| Formula | Case | Method | Total intrinsic atomic orbital charge on the outer waters [e] |
|---|---|---|---|
| [WF4(OH)2]²⁻ in aqueous solution | octahedral, triplet | ωB97M-V/SMD//B3LYP-D4 with 12 explicit outer waters | -0.46 |